DFT results

[MACE-MPA-0 (machine-learned potential)] WRu2Ni (P4/mmm): lowest ω_opt(Γ) (< 0 if imaginary) = 117.9 cm-1
[DFT-LDA] ordered Ta0.5Nb0.5Pt (C2/m, monoclinic), +0.8% biaxial strain in the (001) plane: near-Fermi-level density of states (DOS, window half-width ≈ 0.2 eV) = 0.824 states/eV per atom
[Stillinger-Weber (force field)] ordered CdS0.25Se0.25Te0.5 (R3m, rhombohedral): cell volume per atom = 29.9 A^3/atom
[DFT (r2SCAN)] AlMo3 (Immm, orthorhombic): room-temperature resistivity = 30.2 μΩ-cm [experiment: AlMo3 (Pm-3n): resistivity = 45.9 μΩ cm (293 K)]
[TASK] ZnPb3STe2Se (Pm, monoclinic), +2.4% uniaxial strain along [001]: computed smallest direct gap = 1.803 eV
[rVV10] ScSb3Se4TeS (Pm, monoclinic): bulk modulus = 35 GPa
[DFT (PBEsol)] AlSr2O3H (I4mm, tetragonal), at 6 GPa: static k value = 10.8
[hybrid DFT (HSE06)] Pd5Mo (Cmmm, orthorhombic): cell volume per atom = 14.8 A^3/atom